Simulation summary

| Crystal | System | Theory | Remark | Isotropic hyperfine parameter A_iso of ¹⁴N [MHz] | Nitrogen-14 anisotropic hyperfine parameter (A∥ − a)/2 [MHz] | Voronoi atomic spin population ρ [electrons] |
|---|---|---|---|---|---|---|
| AlN | complex of a zirconium atom occupying an aluminum lattice site and an aluminum monovacancy, charge +1, spin 3/2, about Cs symmetry, nucleus: N with 2 Al at 1.84 to 1.85 Å and 1 Zr at 1.96 Å, 3.27 Å from the atom with the most spin | DD-PBE0 on HSE06 geometries | the ground state is unsure | 5.47 | 2.28 | 0.147 |